PET-MAD-S 1.6+D3(BJ) (machine-learned potential) run on Ga3Al5Sb7As (space group R3m, No. 160) finished: energy of formation = -0.25 eV/atom
HSE06 run on PdV7Ge4 (space group P-3m1, No. 164) (remark: doubtful: it includes the strain energy of another functional's geometry) finished: energy of formation = -0.34 eV/atom
GAM run on WTi2Mo2C5 (space group R3m) (remark: doubtful: it includes the strain energy of another functional's geometry) finished: energy of formation = 0.27 eV/atom
SevenNet-l3i5 (machine-learned potential) run on Pb5SnS5Te (space group P3m1, No. 156) finished: energy of formation = -0.44 eV/atom
PBEsol run on ordered Ba0.5Sr0.5O (space group P4/mmm, No. 123) finished: energy of formation = -2.66 eV/atom
LDA run on Sn2Ge3Se2Te3 (space group Imm2, No. 44) (remark: doubtful: it includes the strain energy of another functional's geometry) finished: energy of formation = -0.19 eV/atom
SevenNet-l3i5 (machine-learned potential) run on HgGaSbTe (space group R3m, No. 160) finished: energy of formation = -0.17 eV/atom
PET-OMAD-S (machine-learned potential) run on InGaAl5P7 (space group R3m) finished: energy of formation = -0.48 eV/atom